Computed values

Formula	Space group	System	Method	Remark	Binding energy of the complex (positive if association is favoured) [eV]
copper	Fm3̄m, No. 225	pair of boron and hydrogen interstitials, 108-site supercell, 4.37 Å apart, sharing no host neighbours, B beside 6 Cu, H beside 6 Cu	RPBE on rescaled r2SCAN geometries	not checked against measurements; the lone B has another site of nearly the same energy	0.014